Compound	Space group	Case	Theory	Remark	Result
amorphous indium zinc oxide with an atomic In:Zn ratio of 2:1	-	O atom (neighbours Zn at 2.13 Å (which has 4 O), In at 2.16 Å (6 O), In at 2.16 Å (5 O), In at 2.24 Å (6 O); 1.73 Å from the defect) at an O vacancy (charge +2; the missing O was bonded to 3 In and 1 Zn; nearest metals Zn at 2.0 Å, In at 2.4 Å, In at 2.5 Å, In at 2.6 Å and In at 3.3 Å), 1 eV broadening, energy scale calibrated to ZnO's measured peak	r2SCAN with half a core hole	not checked against measurements; a learned potential made the glass	peak absorption cross section at the oxygen K edge (1st peak out of 2) 1.29 Mb; O K-edge XANES peak height (absolute cross section, 2nd of 2 peaks) 0.86 Mb
gas-phase loss of neutral oxolane from Fe(CO)₃(thf) on electron-impact ionization, giving Fe(CO)₃⁺ and 2 outgoing electrons	-	thf: tetrahydrofuran	ωB97M-V//ωB97X-D3(BJ)	not checked against measurements; far from the other functionals	Eth (thermochemical, 0 K) 7.63 eV
gas-phase dissociative electron attachment e⁻ + Te(NHMe)(NEtMe) → Te(NHMe)⁻ + NEtMe	-	-	CCSD(T)//ωB97X-D3(BJ)	not checked against measurements	Eth (thermochemical, 0 K) 0.27 eV
the aqueous cleavage of the Ge-Ge bond of Ge(OGeH3)3-GeH3 (a cluster model of germanium under its native oxide) by F⁻	-	3 further explicit waters, etchant at 1 mol/L, associative path	ωB97M-V/C-PCM//B3LYP-D4	this method missed its lab check; the change with temperature is unreliable; rough, as its top isn't a saddle; ωB97M-V's barriers for Ge and SiGe are far above those from measured etch rates	log10(k_Eyring/s⁻¹) per bond at 80 °C with 1 mol/L etchant -8.0
monoclinic HfO2	P21/c	Al on Hf's site next to Ta on Hf's site, charge -1, spin 1/2, about C1 symmetry, nucleus: Ta with 7 O at 2.02 to 2.23 Å, part of the defect and with the most spin	HSE06 hybrid DFT	transition-metal guests' couplings missed their lab check; much of the isotropic part may be the PAW potential's error; the PAW potential made test molecules' isotropic parts too large; the orbital term is left out, and may be large; the isotropic part lacks core polarization; in a test radical the isotropic part was over 25% off the all-electron value	smallest-magnitude principal value of the ¹⁸¹Ta hyperfine coupling tensor -289 MHz; ¹⁸¹Ta hyperfine matrix eigenvalue with the middle absolute value -496 MHz; tantalum-181 principal hyperfine parameter of greatest magnitude -546 MHz
gaseous AlCl(OH2)	-	name: aquachloroaluminium	G0W0@ωB97X-D3(BJ)//ωB97X-D3(BJ)	-	ionisation energy of occupied level 1, counted from the highest, degenerate levels grouped 8.4 eV
clean MgO(100) surface	-	ordered monolayer of the carboxylic acid C11H5F17O2 (R-COOH → RCOO* + H*, R = 1H,1H,2H,2H-perfluorodecyl, H* on a surface anion)	BEEF-vdW on rev-vdW-DF2 geometries	not checked against measurements; a small difference, which magnifies errors	ΔE per added molecule (2.84 → 3.25 molecules/nm², ΔE < 0 favorable) -2.4 eV; ΔE per added molecule (3.25 → 3.79 molecules/nm², ΔE < 0 favorable) -1.4 eV
wet-etch step in which aqueous H₃O⁺ cleaves the Si-Si bond of the Si cluster model SiHF₂-SiH₃ by acid hydrolysis	-	3 further explicit waters, etchant at 1 mol/L, an alternative to the lowest path found, direct path with no adduct	DLPNO-CCSD(T)/CBS//B3LYP-D4 plus ωB97M-V/SMD solvation	this method missed its lab check; probably too high, as the hydronium must stay beside the bond	Δ‡G at 25 °C (greatest increase from the reactants or any preceding local minimum) 167.7 kJ mol⁻¹